Computed values

## monoclinic Ca₁₅Al₄Sb₆Te₁₂ (#12)
HSE06 results
computed direct band gap: 1.54 eV
bandgap calculated with spin–orbit coupling (SOC): 1.11 eV

## rhombohedral GaSeI(11-20) (#160)
r2SCAN+D4 results
surface energy: 0.21 J m-2

## BaSiN2 (Cmce), B on Si's site
r2SCAN, against HSE06's band edges results
donor level below the CBM: 3.61 eV
defect acceptor level above the valence band edge: 0.85 eV
depth of the defect's deepest level from the nearer band edge: 0.85 eV

## tetragonal Mg₂Ta₂W₄Ru₃ (#139)
r²SCAN results
ΔHf: -0.15 eV per atom